At the transition-state theory on ωB97M-V//r2SCAN+rVV10 level, the reaction O-H* + HfCl4 → O-HfCl3* + HCl at a full inhibitor layer of methanethiol (bound by MeSH + OH* → CH3S* + H2O; 3.3 per nm²) on a-HfO2 (6.7 OH/nm²) (at a gas pressure of 10 Pa, in a 1.19 nm² simulation cell) (remark: not checked against measurements; one patch of a glass that a learned potential made; with estimated vibrations) shows a log10 of the net rate per site in s⁻¹, ignoring competing reactions (150 °C) of 4.2, a log10 of the net rate per site in s⁻¹, ignoring competing reactions (250 °C) of 4.1 and a log10 of the net rate per site in s⁻¹, ignoring competing reactions (350 °C) of 4.1.